Computed values

r²SCAN+SOC run on HfCuSn (P63mc), zirconium incorporated on the hafnium sublattice (Zr_Hf), 1 in 12 (remark: doubtful: it includes the strain energy of another functional's geometry) finished: energy of substitution = -0.42 eV